DFT results

Cr diffusing by the vacancy mechanism in Al$_{3}$Ru$_{2}$ (space group I4/mmm, no. 139) (Al-site substitutional–vacancy pair, vacancy also on the Al site) was studied in r2SCAN, where its Bader charge on Cr at the saddle point equals 0.62 e, its μ(Cr) at the transition state equals 2.01 Bohr magnetons, its transition-state relaxation volume equals -6.6 Å³, its shortest Cr-Ru interatomic distance at the saddle point equals 2.49 Å and its shortest Cr-Al interatomic distance at the saddle point equals 2.57 Å.